First-principles data

We ran PBE on InN2Sc (space group C2/m, monoclinic) (uniaxially strained by +2.4% along [001], zero transverse strain) and found that its mean distance to the closest neighbouring atom is 2.293 Å, its shortest center-to-vertex distance in the Sc coordination polyhedron is 2.261 Å and its largest Sc–ligand distance in the first coordination shell is 2.345 Å.
We ran MACE-MPA-0 (machine-learned potential) on YAlO3 (yttrium orthoaluminate) (space group R32, rhombohedral) (uniaxially strained by +1.2% along [1-100]) (remark: without LO-TO splitting) and found that its highest optical phonon frequency at Γ is 673 cm^-1.
When Cl8I3Sb (space group P-1, triclinic) is calculated with PBE+D3 (remark: doubtful), the reciprocal of the direction-averaged inverse hole effective mass is 3.350 m0.
We ran PBEsol on Sr2InMnO5F (space group Pmmm) (remark: not the ground state) and found that its softest optical mode frequency at q = 0 (negative if unstable) is -231.3 cm^-1.